First-principles data

ordered In₀.₂₅Ga₀.₃₇₅Al₀.₃₇₅Sb (P1, triclinic), point defect V_{Al}⁰ (site 1 of 3), simulation box of 32 atoms
functional: DFT (r2SCAN)
avg. 1NN radial relaxation around the defect (+ outward, − inward): -0.252 Å
largest atomic shift in the host crystal: 0.500 Å

HfZrCS (R3m), neutral Zr-on-Hf antisite, 28-atom cell
functional: DFT (r2SCAN)
avg. 1NN radial relaxation around the defect (+ outward, − inward): 0.023 Å
largest atomic shift in the host crystal: 0.023 Å

ordered Ga₀.₈₇₅Al₀.₁₂₅As₀.₈₇₅Sb₀.₁₂₅ (R3m, rhombohedral), point defect V_{Ga}⁰ (site 7 of 7), simulation box of 48 atoms
functional: DFT (r2SCAN)
avg. 1NN radial relaxation around the defect (+ outward, − inward): -0.196 Å
largest atomic shift in the host crystal: 0.275 Å

FeBiO₄ (I4₁md, tetragonal), point defect V_{O}⁰ (2-fold site), simulation box of 36 atoms
functional: DFT (r2SCAN)
remark: doubtful: the cells may be in different spin or electronic states, so their differences needn't come from the stated change
avg. 1NN radial relaxation around the defect (+ outward, − inward): 0.323 Å
largest atomic shift in the host crystal: 0.424 Å

BaMgZn2Ga2 (P-3m1), neutral Ba vacancy, 24-atom cell
functional: DFT (r2SCAN)
avg. 1NN radial relaxation around the defect (+ outward, − inward): -0.002 Å
largest atomic shift in the host crystal: 0.045 Å

Nb₂Pd₉Bi (P4/mmm, tetragonal), point defect V_{Pd}⁰ (site 1 of 4), simulation box of 24 atoms
functional: DFT (r2SCAN)
avg. 1NN radial relaxation around the defect (+ outward, − inward): -0.006 Å
largest atomic shift in the host crystal: 0.022 Å

Tl₅Te₃ (I4/mcm, tetragonal), point defect V_{Tl}⁰ (6-fold site), simulation box of 32 atoms
functional: DFT (r2SCAN)
avg. 1NN radial relaxation around the defect (+ outward, − inward): 0.174 Å
largest atomic shift in the host crystal: 0.346 Å

Ti2Co4Al3 (P-3m1), neutral Co vacancy (14-fold site), 36-atom cell
functional: DFT (r2SCAN)
remark: doubtful: the cell's symmetry or starting geometry may have kept it from a lower structure
avg. 1NN radial relaxation around the defect (+ outward, − inward): -0.099 Å
largest atomic shift in the host crystal: 1.157 Å